{"compound": "CoCr2SnO6", "space_group": "R3", "method": "SevenNet-0 (machine-learned potential)", "remark": "without LO-TO splitting", "highest Γ-point phonon frequency [cm-1]": 607}
{"compound": "CdAlSbSe", "space_group": "R3m", "method": "PBEsol", "lowest q = 0 optical phonon frequency ν_opt (minus sign if imaginary) [cm-1]": 39.93}
{"compound": "Na2AlNiO4", "space_group": "P2/m", "method": "r2SCAN", "remark": "not the ground state", "atomic volume [Å^3/atom]": 9.5}
{"compound": "carbon diselenide", "space_group": "Pa-3", "method": "PET-OMat-S+D3(BJ) (machine-learned potential)", "atomic volume [Å^3/atom]": 29.7}
{"compound": "SiSeS", "space_group": "Pccm", "method": "LDA", "theoretical bandgap energy [eV]": 1.89}
{"compound": "Ca3PdGa3Ge2", "space_group": "P-62m", "system": "ε_biax = +3% in the (0001) plane", "method": "LAK", "theoretical bandgap energy [eV]": 0.00}
{"compound": "RhPbS", "space_group": "P21/c", "method": "PBEsol", "589 nm reflectivity [%]": 54.19, "refractive index at 589 nm": 4.135, "imaginary refractive index (589 nm)": 3.120, "refractive index at 193 nm": 1.422, "imaginary refractive index (193 nm)": 1.813}
{"compound": "CaMn2P2", "space_group": "I4/mmm", "system": "ferromagnetic (100) planes stacked antiferromagnetically", "method": "PBEsol", "atomic volume [Å^3/atom]": 14.3}